| Crystal | Space group | Theory | Remark | Formation energy [eV per atom] | measured |
|---|---|---|---|---|---|
| CaMg$_3$Ge$_8$ | #166 | AM05 | - | -0.15 | - |
| Hf$_3$VN$_4$ | #187 | r2SCAN-L | - | -1.58 | - |
| GeSi$_5$C$_5$Sn | #156 | DFT (r2SCAN) | - | 0.17 | - |
| cadmium(II) bromide | #225 | optB88-vdW | doubtful: it includes the strain energy of another functional's geometry | -0.87 | CdBr2 (R-3m): formation enthalpy -316.2 kJ/mol, or -1.092 eV/atom (298 K) |
| ScY2P | R-3m | DFT (r2SCAN) | - | -0.74 | - |
| CaMgSe2 | Cmcm | DFT (r2SCAN) | - | -1.81 | - |
| CaMgAgAuGa | C2221 | DFT (r2SCAN) | - | -0.44 | - |
| ZnPbBi$_2$ | #122 | PET-OMat-S (machine-learned potential) | - | 0.15 | - |
| Nb2WTaC4 | Cm | SOGGA11 | - | -0.41 | - |
| Zn3TiRh4 | P4/mmm | vdW-DF | doubtful: it includes the strain energy of another functional's geometry | -0.62 | - |
| Li$_4$AuBr$_5$ | #160 | r2SCAN+D4 | - | -1.48 | - |
| ScPdZn | Cmcm | DFT (LDA) | - | -0.73 | - |
| Zr6In3CAs2 | Cm | DFT (r2SCAN) | - | -0.76 | - |
| BeAg2PbSe4 | I-4 | r2SCAN+rVV10 | - | -0.34 | - |
| TaWCN | Pmm2 | DFT (r2SCAN) | - | -0.75 | - |
| NiAu$_2$In | #123 | vdW-DF2 | doubtful: it relaxed to a cell whose proportions differ from the given one's by over 8% | 0.04 | - |
| ZrVS$_4$ | #10 | BEEF-vdW | doubtful: it relaxed to a cell whose proportions differ from the given one's by over 8% | -1.18 | - |
| Zr2GaC | P63/mmc | DFT-PBEsol | - | -0.80 | - |
| NaMgZnBO3Br2 | R3 | vdW-DF-cx | - | -2.10 | - |
| Mg$_2$Pd$_2$Sn | #71 | optB88-vdW | doubtful: it includes the strain energy of another functional's geometry | -0.54 | - |
| Ga$_5$N$_2$PSbAs | #8 | DFT-PBEsol | - | -0.13 | - |
| Co$_4$In$_3$Ge | #47 | PET-OMat-S (machine-learned potential) | - | 0.08 | - |
| Ti2PtIrCu2Al2 | P-4m2 | SevenNet-0 (machine-learned potential) | doubtful: it relaxed to a cell whose proportions differ from the given one's by over 8% | -0.72 | - |
| Cu$_2$HgPbS$_4$ | #121 | PET-OMat-S (machine-learned potential) | - | -0.21 | - |